Simulation summary

## clean (110) surface of GaAs, reaction Ga(CH3)3(g) → Ga(CH3)2* + CH3* (dissociative adsorption; Ga(CH3)2 goes to the As atom and CH3 to the Ga atom) at two bonded surface atoms (bare Ga and bare As), slab model with a 1.35 nm² lateral cell
r2SCAN+rVV10 results
zero-point energy correction to the adsorption energy before reaction: 0.04 eV

## amorphous indium gallium zinc oxide with an atomic ratio of In:Ga:Zn = 4:2:3, O atom (bonded to 2 In and 2 Zn; 3.54 Å from the defect) at an O vacancy (charge +2; the missing O was bonded to 1 In, 1 Ga and 1 Zn; nearest metals In at 2.3 Å, Zn at 2.7 Å, Zn at 2.7 Å, Ga at 3.2 Å and Ga at 3.4 Å)
HSE06 on r2SCAN geometries results
remark: such values missed their lab check; a learned potential made the glass; includes a lasting rearrangement of the glass
¹⁷O quadrupolar coupling constant C_Q: -3.75 MHz